* TiRb2F5 (No. 71), (100) facet, 10.0 Å thick film: r²SCAN electron affinity (EA) 1.43 eV
* PtHfSe2Te2 (No. 8), 2D sheet, 1 monolayer: r²SCAN+D3(BJ)-ATM (remark: doubtful) electron affinity (EA) 4.70 eV
* SrI2 (strontium diiodide) (No. 61), (010) facet, 15.2 Å thick film: PBEsol+D3(BJ) electron affinity (EA) 2.52 eV
* SrTa2O6 (P-31m), (11-20) surface, 7.9 Å film: HSE electron affinity (EA) 2.63 eV
* CdSe (cadmium(II) selenide) (No. 136), (001) facet, 10.8 Å thick film: GGA-PBEsol electron affinity (EA) 4.40 eV; vs measured: CdSe (wurtzite, P63mc): electron affinity = 4.95 eV (300 K)
* AgYCaS3 (No. 11), (001) facet, 8.8 Å thick film: HLE17 electron affinity (EA) 4.53 eV
* In2AlAs2Sb (I-4m2), (100) surface, 10.8 Å film: PBEsol+D3(BJ) electron affinity (EA) 4.18 eV
* ReSeTe (No. 2), 2D sheet, 2-layer: MS-B86bl electron affinity (EA) 3.72 eV
* post-perovskite CoNaF3, (110) facet, 5.7 Å thick film: HSE electron affinity (EA) 2.23 eV
* SiTe, sheet: mTASK electron affinity (EA) 3.07 eV
* BaYCuSe3 (P21/m), (010) surface, 6.1 Å film: GGA-PBEsol electron affinity (EA) 3.38 eV
* In3Ga3STe5, neutral Te-on-S antisite in a sheet, 60-atom cell: HSE (remark: doubtful) electron affinity (EA) 3.67 eV
* Ag2SiSe3 (P21/c), (010) surface, 10.3 Å film: HISS+SOC electron affinity (EA) 3.46 eV
* MoKPO5Cl (No. 129), (100) facet, 9.7 Å thick film: rMS-RPBEl electron affinity (EA) 4.10 eV
* ordered In0.5Al0.5Se (No. 15), (001) facet, 12.3 Å thick film: r²SCAN electron affinity (EA) 3.80 eV
* HgPF6Br (No. 1), 2D sheet, 1 monolayer: r²SCAN+D3(BJ) (remark: doubtful) electron affinity (EA) 7.23 eV
* Tl2Li3Br5 (No. 12), (010) facet, 8.3 Å thick film: HISS electron affinity (EA) 2.42 eV
* YNaSSe (No. 160), (11-20) facet, 4.0 Å thick film: HSE electron affinity (EA) 2.37 eV
* InAl2NP2 (I-4m2), (100) surface, 9.4 Å film: r²SCAN electron affinity (EA) 4.10 eV
* Y2CS (No. 194), (11-20) facet, 3.7 Å thick film: r²SCAN electron affinity (EA) 1.93 eV
* AlPS4 (C2/m), sheet, 2 layers: HLE16 electron affinity (EA) 5.26 eV
* AgLaSeTe (No. 166), (11-20) facet, 9.5 Å thick film: r²SCAN electron affinity (EA) 2.90 eV
* Mg2RaS3 (No. 71), (010) facet, 10.4 Å thick film: r²SCAN electron affinity (EA) 2.30 eV
* GaCsH4 (No. 62), (100) facet, 14.8 Å thick film: HSE electron affinity (EA) 1.00 eV
* CsO2Cl (No. 63), (100) facet, 6.5 Å thick film: GGA-PBEsol electron affinity (EA) 1.89 eV
* HfTeSe4 (No. 10), 2D sheet, 4-layer: HSE06+D3(BJ) electron affinity (EA) 4.53 eV
* Sc2Te3 (scandium sesquitelluride) (No. 148), (11-20) facet, 14.1 Å thick film: EV93 electron affinity (EA) 4.46 eV
* Bi3ScO6 (No. 14), (010) facet, 9.2 Å thick film: GGA-PBEsol electron affinity (EA) 3.21 eV
* MgCuP (P63mc), (11-20) surface, 5.9 Å film: HSE12s (remark: doubtful: the cells may differ in a second way, such as a distortion that only some of them made, so their differences needn't come from the stated change) electron affinity (EA) 3.21 eV
* GdFeO3-type bismuth manganese trioxide, (100) facet, 8.4 Å thick film: GGA-PBEsol electron affinity (EA) 4.67 eV
* PbRaTeO6 (No. 149), (11-20) facet, 5.5 Å thick film: HSE12s electron affinity (EA) 4.65 eV
* AlAg2F5, (010) thin film, thickness ≈ 14 Å, indices referred to the ordered cell, Br substituted for the outermost F: HSEsol electron affinity (EA) 5.60 eV